Calculated properties

SrCuGe (strontium copper germanide) (No. 194), -0.8% (112̄0) biaxial strain by DFT (PBEsol) (remark: without LO-TO splitting) => ω_max(Γ) 231 cm-1